At the HSE06 level, NbCd2HoO6 (#4) (remark: 4f levels left out) shows a calculated minimum direct band gap of 4.26 eV and a calculated fundamental gap including spin–orbit effects of 4.26 eV.

At the r2SCAN level, InTaN2 (Ima2) shows a calculated minimum direct band gap of 1.15 eV.

According to r²SCAN+rVV10, TaNClF (#12) has a calculated minimum direct band gap of 2.94 eV.

According to HSE06, AuCuBaO4 (#15) has a calculated minimum direct band gap of 2.40 eV, a calculated fundamental gap including spin–orbit effects of 2.23 eV, a ρ_calc of 7.71 g/cc and a signed distance to the hull of all other phases (positive above) of 43 meV atom⁻¹.